WSSe, 2D sheet, uniaxial ε = +1% along the shortest lattice translation; r2SCAN; ionisation energy: 5.58 eV
GaSe, 2D sheet, both in-plane lattice constants changed by +1.6%; PBE; ionisation energy: 5.75 eV
W2S3Se, sheet; AM05 (remark: doubtful); ionisation energy: 5.48 eV
TiCrCl6, sheet; PBEsol; ionisation energy: 5.16 eV